DFT results

We ran HSE06 on substitutional gallium (Ga_Al) near the interface in an amorphous Al<sub>2</sub>O<sub>3</sub>-on-In<sub>3</sub>GaZn<sub>2</sub>O<sub>8</sub> stack, both layers amorphous (4.4 Å from interface 2 in a-Al<sub>2</sub>O<sub>3</sub>, coordinated by 5 O) (remark: one site in one model; shallow levels aren't counted) and found that its most stable charge state over the full E<sub>F</sub> range of the a-In<sub>3</sub>GaZn<sub>2</sub>O<sub>8</sub> bandgap is 0.00 e.

When Ga_i near the a-HfO<sub>2</sub>/a-In<sub>3</sub>GaZn<sub>2</sub>O<sub>8</sub> interface (0.0 Å into the amorphous In3GaZn2O8 from interface 2, bonded to 4 O at charge +3, bonded to 1 Ga + 3 O at charge +1) is calculated with HSE06 (remark: one site in one model; shallow levels aren't counted; includes a wider rearrangement of the stack), the most stable charge state over the full E<sub>F</sub> range of the a-In<sub>3</sub>GaZn<sub>2</sub>O<sub>8</sub> bandgap is 3 e.